{"formula": "a-SiO2 surface, OH coverage 4.1 nm⁻²", "case": "etch step (*O)2Si(OH)2 + HF(g) → (*O)SiF(OH)2 + *OH (HF breaking the Si-O back bond), initial d(Si–O) = 1.60, 1.63, 1.64, 1.64 Å at one Si site, 1.45 nm² supercell", "xc": "ωB97M-V//r2SCAN+rVV10", "remark": "not checked against measurements; one patch of a glass that a learned potential made; one site of one small amorphous model; the surface is metastable, as it has a lower form", "adsorption energy before reaction (negative if bound) [eV]": -0.64}
{"formula": "Si(111) terminated with one H per outermost Si atom", "case": "etch step (*Si)SiCl3 + Cl2(g) → *SiCl + SiCl4(g) (Cl2 breaking the last Si-Si back bond), cell area 1.15 nm²", "xc": "HSE06-D3(BJ)//r2SCAN+rVV10", "remark": "not checked against measurements", "adsorption energy before reaction (negative if bound) [eV]": -0.29, "energy of reaction between the separated reactants and the separated products [eV]": -2.99, "energy of reaction from the isolated reactants to the adsorbed products, without desorption [eV]": -3.24, "desorption energy of the gaseous reaction product [eV]": 0.26}